Ba2B4Se13 (P21/c) by r2SCAN => electron mass (at 16° from [101]) 1.0 m_e, electron mass (at 17° from [10−1]) 1.5 m_e, electron mass (along b) 1.9 m_e
Tb₂Al₃Ge₄ (Cmce) by r2SCAN => interband ε2 (0.5 eV) 46, interband ε2 (0.75 eV) 38, interband ε2 (1 eV) 42, interband ε2 (1.25 eV) 44, interband ε2 (1.5 eV) 43, interband ε2 (2 eV) 35
Nd₂AuP₃ (Pnma) by r2SCAN => shear modulus 41.1 GPa, Young's modulus 105 GPa, Poisson ratio 0.28, density 7.28 g/cm³, hydrostatic bulk modulus 77.9 GPa, universal anisotropy index 0.42
Nd4Si2O7S3 (I41/amd) by HSE06 (remark: 4f levels left out) => theoretical least direct gap 3.61 eV
BaBeNpN3 (P-1) by r2SCAN => electrons per atom (filled shells, Ba 5p) 5.9, band centre from the valence band top (filled shells, Ba 5p) -12.95 eV, electrons per atom (filled shells, Np 6d) 1.8, band centre from the valence band top (filled shells, Np 6d) -3.41 eV, electrons per atom (filled shells, Np 5f) 3.8, band centre from the valence band top (filled shells, Np 5f) -1.23 eV
Ag₂Au₅Ga (Pbam) by r2SCAN => states at Fermi level with spin-orbit coupling 0.28 per eV per atom
SrAu₂Sb₂ (P4/nmm) by r2SCAN+rVV10 => colour CIELAB (L*) 76, colour CIELAB (a*) -3, colour CIELAB (b*) 3, colour CIELAB (C*) 4
LaOI (P4/nmm) by r2SCAN+rVV10 => gap slope with pressure -77.0 meV/GPa, theoretical gap slope with log volume 1.83 eV, theoretical least direct gap slope with log volume 1.83 eV, hydrostatic bulk modulus 23.8 GPa
BiGaTe3 (P21/m) by r2SCAN+rVV10 => electrons per atom (filled shells, Bi 6s) 2.0, band centre from the valence band top (filled shells, Bi 6s) -10.93 eV, electrons per atom (filled shells, Bi 6p) 2.6, electrons per atom (filled shells, Ga 4s) 1.2, band centre from the valence band top (filled shells, Ga 4s) -7.21 eV, electrons per atom (filled shells, Ga 4p) 1.9
K₂Tl₃AgBr₆ (C2/m) by r2SCAN+rVV10 => electron mass (at 4° from a) 0.34 m_e, electron mass (along b) 0.35 m_e, electron mass (at 4° from the normal to the ab plane) 0.48 m_e
Cu₂PdAsSe₄ (I-4) by r2SCAN => electrons per atom (filled shells, Cu 3d) 9.7, band centre from the Fermi level (filled shells, Cu 3d) -2.56 eV, electrons per atom (filled shells, Pd 4d) 9.1, band centre from the Fermi level (filled shells, Pd 4d) -2.65 eV, electrons per atom (filled shells, As 4s) 1.8, band centre from the Fermi level (filled shells, As 4s) -11.76 eV
Nb14VW (P4/mmm) by r2SCAN => log moment slope with log volume 2.36, hydrostatic bulk modulus 177 GPa